Computed values

formula	space group	functional	result
intermetallic Zn$_{13}$In	Fm-3c	DFT-r2SCAN	Im ε$_{inter}$ at ħω = 0.5 eV 62; Im ε$_{inter}$ at ħω = 0.75 eV 57; Im ε$_{inter}$ at ħω = 1 eV 86; Im ε$_{inter}$ at ħω = 1.25 eV 89; Im ε$_{inter}$ at ħω = 1.5 eV 104; Im ε$_{inter}$ at ħω = 2 eV 44
barium gold gallium germanide BaAuGa$_{2}$Ge	P4mm	DFT-r2SCAN	Im ε$_{inter}$ at ħω = 3 eV 13; Im ε$_{inter}$ at ħω = 5 eV 6.1
intermetallic Sc$_{3}$NiAl$_{5}$	P-62m	DFT-r2SCAN	Im ε$_{inter}$ at ħω = 3 eV 13; Im ε$_{inter}$ at ħω = 5 eV 9.3
Zr2MnGa	P4/mmm	DFT-r2SCAN	Im ε$_{inter}$ at ħω = 0.5 eV 38; Im ε$_{inter}$ at ħω = 0.75 eV 57; Im ε$_{inter}$ at ħω = 1 eV 49; Im ε$_{inter}$ at ħω = 1.25 eV 47; Im ε$_{inter}$ at ħω = 1.5 eV 30; Im ε$_{inter}$ at ħω = 2 eV 20